{"formula": "quartz-type GeO2", "case": "Cu interstitial", "xc": "HSE06", "remark": "a lower state may be missing; a less sure level; this method missed its lab check on levels", "classical energy barrier to non-radiative electron capture by the defect in charge state +2 [eV]": 0.69}